Computed values

Formula  Case  Theory  Remark  Result
a-SiO2 slab with 4.1 surface OH per nm²  MoCl5 adsorbed on a full inhibitor layer of (dimethylamino)dimethyl(octyl)silane (bound by SiMe2(nOct)(NMe2) + H* → SiC10H23* + C2H7N; 2.8 per nm²), lateral cell area 1.45 nm², under 10 Pa of gas  transition-state theory on r2SCAN+rVV10  not checked against measurements; one patch of a glass that a learned potential made; the slab has a lower form; with estimated vibrations  log10(θ) at adsorption-desorption equilibrium for the intact molecule, 400 °C, reactions ignored -7.3
a-HfO2 slab with 6.7 surface OH per nm²  reaction [C4H10O3P]H* + HfI4 → [C4H10O3P]HfI3* + HI at a full inhibitor layer of butylphosphonic acid (bound by BuPO3H2 + OH* → PC4H10O3* + H2O; 3.3 per nm²), lateral cell area 1.19 nm², under 10 Pa of gas  transition-state theory on rev-vdW-DF2//r2SCAN+rVV10  not checked against measurements; from a constrained structure, not a true saddle; one patch of a glass that a learned potential made; the top may be a constrained point on the way into the layer; with estimated vibrations  log10 of the back-reaction rate constant in s⁻¹ at 250 °C 7.8
clean TiN(100)  Mo(CO)6 adsorbed on a full inhibitor layer of trichloro(propyl)silane (bound by Si(nPr)Cl3 → SiC3H7Cl2* + Cl*; 1.7 per nm²), 1.78 nm² supercell  optB88-vdW//r2SCAN+rVV10  not checked against measurements  non-dissociative adsorption energy (negative if bound) -1.14 eV
clean Ru(0001) surface  bis(ethylcyclopentadienyl)ruthenium adsorbed on a full inhibitor layer of chlorotrimethylsilane (bound by SiMe3Cl → SiC3H8Cl* + ½ H2; 2.5 per nm²), less one molecule per cell,, lateral cell area 1.57 nm², under 10 Pa of gas  transition-state theory on rev-vdW-DF2//r2SCAN+rVV10  not checked against measurements; a better pose may have been missed; the inhibitors move aside, over an unknown barrier; with estimated vibrations  log10(θ) at adsorption-desorption equilibrium for the intact molecule, 250 °C, reactions ignored -9.1
W(110), with half a layer of O in threefold hollows (2×1)  HfCl4 adsorbed on a full inhibitor layer of (dimethylamino)trimethylsilane (bound by SiMe3(NMe2) → SiC3H9* + C2H6N*; 1.2 per nm²), less one molecule per cell,, 1.70 nm² cell  optB88-vdW//r2SCAN+rVV10  not checked against measurements  non-dissociative adsorption energy (negative if bound) -1.93 eV
bare Cu(111)  reaction RuO4 → RuO4* (between the inhibitors) at a full inhibitor layer of butyltrihydroxysilane (bound by Si(nBu)(OH)3 → SiC4H11O3* + ½ H2; 5.4 per nm²), less one molecule per cell,, 1.48 nm² cell, gas at 10 Pa  transition-state theory on r2SCAN+rVV10  not checked against measurements; from a constrained structure, not a true saddle; the inhibitors move aside, over an unknown barrier; the reference layer relaxed to a lower form; the top may be a constrained point on the way into the layer; with estimated vibrations  activation energy of the reaction from the adsorbed state, from the local Arrhenius slope at 250 °C 0.23 eV; log₁₀ of the Arrhenius prefactor for the surface reaction starting from the adsorbed state, in s⁻¹, at 250 °C 11.9; log10[k(250 °C)/s⁻¹] for the adsorbed precursor state reacting 9.6; log10 of the back-reaction rate constant in s⁻¹ at 250 °C -3.2; log10 of the probability of reaction per gas-surface collision at 250 °C 0.0